## LuPdIn [P-62m]
HSE06 results
remark: not checked against measurements
ρλ along the a axis at constant λ: 23.8 ×10⁻¹⁶ Ω m²
resistivity–mean free path product for transport along c, constant-λ approximation: 9.30 ×10⁻¹⁶ Ω m²
product of bulk resistivity and electron mean free path, averaged over current directions, with constant mean free path: 15.7 ×10⁻¹⁶ Ω m²